Computed values

[r2SCAN+rVV10] GaBaSbS4 (space group P21/m): atomic volume = 26.8 Å^3/atom
[r2SCAN meta-GGA] CuScOSe (space group P4/nmm): atomic volume = 14.7 Å^3/atom
[r2SCAN meta-GGA] intermetallic UOsGa5 (space group P4/mmm): atomic volume = 18.2 Å^3/atom
[r2SCAN meta-GGA] intermetallic Rh3Pt5 (space group Cmmm): atomic volume = 14.8 Å^3/atom
[r2SCAN+U+rVV10] cesium sodium chromium chloride Cs3NaCr2Cl9 (space group P-3m1): atomic volume = 26.1 Å^3/atom
[r2SCAN+U] MgFe2PdO6 (space group R3): atomic volume = 10.3 Å^3/atom
[r2SCAN meta-GGA] intermetallic Rh3Ga (space group Pmmn): atomic volume = 13.8 Å^3/atom
[r2SCAN+rVV10] SrGeP (space group P4/nmm): atomic volume = 25.9 Å^3/atom
[r2SCAN meta-GGA] CrMnFe6 (space group R-3m): atomic volume = 12.1 Å^3/atom
[r2SCAN meta-GGA] intermetallic CaMg2Au4Zn (space group R-3m): atomic volume = 19.2 Å^3/atom
[r2SCAN meta-GGA] Cu2FeSe4 (space group Imma): atomic volume = 19.8 Å^3/atom
[r2SCAN meta-GGA] intermetallic TiNb5 (space group C2/m): atomic volume = 17.9 Å^3/atom